With r2SCAN+rVV10, we obtain for the etch step (*Ge)GeH3 → *GeH + GeH2(g) (GeH2 leaving; once the site has reacted with 2 H2) on (100)-oriented Si0.5Ge0.5 with a 2×1 surface whose dimer atoms each carry one H (1.22 nm² surface cell) (remark: one random arrangement of the alloy; the saddle covers only part of the step) a Ge-H distance at the transition state (a bond that the reaction forms) of 1.88 Å, a scissile Ge–H bond length in the transition structure of 1.73 Å, a TS bond distance of the Ge–Ge bond cleaved in the reaction of 2.54 Å and a lower bound on the magnitude of the TS imaginary frequency of 303 cm^-1.

Calculations on the etch step (*Si)GeH2(OH) + H(g) → *Si• + GeH3(OH)(g) (H• breaking the last Ge-Si back bond, from the Ge side) on hydrogen-terminated silicon (111) with one Si-H bond per top-layer atom (1.15 nm² surface cell) with r2SCAN+rVV10 yield a Ge-H distance at the transition state (a bond that the reaction forms) of 1.99 Å, a scissile Ge–Si bond length in the transition structure of 2.42 Å and a lower bound on the magnitude of the TS imaginary frequency of 365 cm^-1.